Simulation summary

According to DFT-HSE06, orthorhombic perovskite CoF₃Na has a calculated direct band gap of 5.12 eV, a mass per unit volume of 3.88 g/cm³ and a formation energy with respect to competing phases of -9 meV per atom. According to DFT-r2SCAN, monoclinic CuHfMg₁₃Mo₄N₂₀Ta in P2₁, #4 has a calculated band-gap energy of 1.76 eV. According to r2SCAN+rVV10, the triclinic BaP₁₀Si₇(010) surface in P1, #1 (remark: may be polar) has a surface energy of 0.99 J/m2. According to DFT-r2SCAN, orthorhombic B₂Ru₂Sc in Fddd, #70 has a total magnetic moment per atom of 0.00 μ_B/atom.